Simulation summary

crystal & symmetry & functional & result \\
\hline
Hf2Pt2InSb & I-42d & PBE & V/N 21.8 A^3/atom \\
K3CoO4 & I-42m & r²SCAN & net magnetization 0.00 Bohr magnetons per atom \\
Al2MgLa & I4_1/amd & r²SCAN & calculated density 3.64 g/cm³; E_hull (compound itself excluded from the hull) 25 meV per atom; atomization energy per atom 3.59 eV/atom; density of states at the Fermi level 0.41 per eV per atom \\
BiPb2Ba & R-3m & r²SCAN & calculated density 9.04 g/cm³; atomization energy per atom 3.02 eV/atom; density of states at the Fermi level 0.39 per eV per atom \\